4Ha-TaSe2, [1-100], [0001] shear strain component = +3.6% by r2SCAN-L => density of electronic states g(E) within roughly 0.4 eV on either side of the Fermi level 0.664 states/eV per atom
Pu3Pb (P4mm) by HSE06 => density of electronic states g(E) within roughly 0.4 eV on either side of the Fermi level 0.716 states/eV per atom, maximum local spin moment 5.298 Bohr magnetons
InB5P3As3 (Cm), [100], [010] shear strain component = +4.5% by GFN1-xTB (tight binding) (remark: doubtful: it relaxed to a cell whose proportions differ from the given one's by over 8%) => density of electronic states g(E) within roughly 0.4 eV on either side of the Fermi level 0.221 states/eV per atom, total energy per atom referenced to zero strain 5.952 meV atom⁻¹, τ 2.868 GPa
ZrB12 (Fm-3m) by LDA => density of electronic states g(E) within roughly 0.4 eV on either side of the Fermi level 0.102 states/eV per atom
Mn3Fe3PdNi (Cmcm), external pressure of 3 GPa by r2SCAN => density of electronic states g(E) within roughly 0.4 eV on either side of the Fermi level 0.672 states/eV per atom, DOS spin polarization near EF -59.51 %, maximum local spin moment 3.557 Bohr magnetons
Ta8Ru3Zn (P4/mmm), at 12 GPa by HSE06 => density of electronic states g(E) within roughly 0.4 eV on either side of the Fermi level 0.532 states/eV per atom
NbTiPt2S8 (C2/m) by r2SCAN+rVV10 => density of electronic states g(E) within roughly 0.4 eV on either side of the Fermi level 0.285 states/eV per atom
CuGa4MnSe8 (R3m) by HSE06 => density of electronic states g(E) within roughly 0.4 eV on either side of the Fermi level 0.137 states/eV per atom, DOS spin polarization near EF 94.94 %, maximum local spin moment 4.290 Bohr magnetons
CuGaO2 (Fdd2) by r2SCAN-L (remark: doubtful: the average over energy may be far from the value at the Fermi level itself, and can even change the other way) => density of electronic states g(E) within roughly 0.4 eV on either side of the Fermi level 0.694 states/eV per atom
Hf11Ru (Immm), -3.6% biaxial strain in the (010) plane by vdW-DF-C09 => density of electronic states g(E) within roughly 0.4 eV on either side of the Fermi level 1.088 states/eV per atom
ordered Cr3Sn0.5Si0.5 (P-3) by LDA => density of electronic states g(E) within roughly 0.4 eV on either side of the Fermi level 0.830 states/eV per atom
Hf7Ni6 (R-3m) by optPBE-vdW => density of electronic states g(E) within roughly 0.4 eV on either side of the Fermi level 1.006 states/eV per atom
Os3O6Br5Cl (Fmm2), -1% uniaxial strain along [100] by TM => density of electronic states g(E) within roughly 0.4 eV on either side of the Fermi level 0.669 states/eV per atom
ordered TiSe1.5Te0.5 (P-6m2) by rSCAN => density of electronic states g(E) within roughly 0.4 eV on either side of the Fermi level 0.558 states/eV per atom
Ta3WB4 (P-1) by SOGGA => density of electronic states g(E) within roughly 0.4 eV on either side of the Fermi level 0.283 states/eV per atom
W4BC (P2/c), -1.5% equibiaxial strain in (100) by r2SCAN => density of electronic states g(E) within roughly 0.4 eV on either side of the Fermi level 0.418 states/eV per atom, total energy per atom referenced to zero strain 9.607 meV atom⁻¹, mean in-plane stress (negative in compression) -7.849 GPa
Sc2HfZr2Co2 (P1), uniaxially strained by +2% along [100], zero transverse strain by r2SCAN (remark: doubtful: the average over energy may be far from the value at the Fermi level itself, and can even change the other way) => density of electronic states g(E) within roughly 0.4 eV on either side of the Fermi level 1.086 states/eV per atom
Cu9In2Ge (P4/mmm), +1% biaxial strain in the (110) plane by r2SCAN+SOC => density of electronic states g(E) within roughly 0.4 eV on either side of the Fermi level 0.296 states/eV per atom, total energy per atom referenced to zero strain 1.888 meV atom⁻¹, mean in-plane stress (negative in compression) 2.191 GPa
YIrAgAl5 (C2/m), under uniaxial strain of -1% in the [010] direction by HSE06 => density of electronic states g(E) within roughly 0.4 eV on either side of the Fermi level 0.278 states/eV per atom, total energy per atom referenced to zero strain 0.656 meV atom⁻¹, stress along the uniaxial loading direction (positive for tension) -1.316 GPa
TaW3S5Se3 (Cm), -2% equibiaxial strain in (100) by rev-vdW-DF2 => density of electronic states g(E) within roughly 0.4 eV on either side of the Fermi level 0.318 states/eV per atom, total energy per atom referenced to zero strain 12.77 meV atom⁻¹, mean in-plane stress (negative in compression) -5.410 GPa
TaPt3Se8 (C2/m), external pressure of 6 GPa by LDA => density of electronic states g(E) within roughly 0.4 eV on either side of the Fermi level 0.357 states/eV per atom
CuNiO2 (Pmmm), under uniaxial strain of +1% in the [010] direction by PBEsol => density of electronic states g(E) within roughly 0.4 eV on either side of the Fermi level 0.555 states/eV per atom, total energy per atom referenced to zero strain 0.541 meV atom⁻¹, stress along the uniaxial loading direction (positive for tension) 1.759 GPa
Ba3NiRu2Ir3As6 (F222) by PBEsol => density of electronic states g(E) within roughly 0.4 eV on either side of the Fermi level 0.579 states/eV per atom
CaCu2O3 (Pmmn), -0.5% equibiaxial strain in (001) by r2SCAN => density of electronic states g(E) within roughly 0.4 eV on either side of the Fermi level 0.276 states/eV per atom, total energy per atom referenced to zero strain 0.344 meV atom⁻¹, mean in-plane stress (negative in compression) -0.976 GPa